First-principles data

orthorhombic Mg1 S4 Ta2 (Imm2, #44), at 4 GPa
functional: PBEsol+SOC
remark: doubtful: the gap is so narrow that the bands may be crossed or inverted
calculated E_g: 0.08 eV

triclinic Br2 I2 Li2 Zn1 (P1, #1), +2% uniaxial deformation along [010]
functional: r2SCAN
CBM effective mass: 0.42 m_0

TaMoRu2Ni2Si6 (Cm), +1% uniaxial strain along [001]
functional: BEEF-vdW
DOS near E_F (about ±0.4 eV): 0.443 states/eV per atom
E_strain: 0.482 meV atom⁻¹
longitudinal stress in uniaxial tension (+) or compression (−): 0.993 GPa

Y3LuS4Te2 (P1), Cm order
functional: r²SCANh
remark: doubtful: it includes the strain energy of another functional's geometry
configurational energy (C2 ordering taken as zero): 0.304 meV atom⁻¹

rhombohedral Ba3 La3 O9 Y1 (R3, #146)
functional: HSE06
calculated minimum direct band gap: 4.514 eV

tetragonal Hf2 Ta5 (I4/mmm, #139)
functional: PBEsol
V/N: 18.7 Å3/atom

Ni3Ag2IrCu9 (Cm)
functional: r2SCAN
DOS near E_F (about ±0.4 eV): 0.578 states/eV per atom
spin polarization near the Fermi level: -36.03 %
max. atomic spin moment m_s: 0.676 Bohr magnetons

monoclinic F12 Os1 Rb2 Ru1 (C2, #5)
functional: PBEsol
calculated density: 3.458 g cm⁻³
average distance from each atom to its closest neighbor: 1.994 Å
a-axis length: 12.65 Å
lattice parameter b: 9.889 Å
cell length c: 5.957 Å
β (conventional cell): 117.2 degrees

Ag2HgGeS2Te2 (Aem2)
functional: PBE0
calculated minimum direct band gap: 1.683 eV
median energy of optical transitions: 5.199 eV

monoclinic Cd2 Hg1 Mg1 Te4 (Cm, #8)
functional: HSE06
enthalpy of formation: -0.62 eV atom⁻¹

orthorhombic Ag1 Cu6 Ni1 (Pmm2, #25), (010) biaxial strain, ε = +2%
functional: MACE-MPA-0 (machine-learned potential)
V/N: 13.0 Å3/atom

tetragonal Ca2 O6 Ti1 Zr1 (P4/mmm, #123)
functional: PBEsol
V/N: 12.6 Å3/atom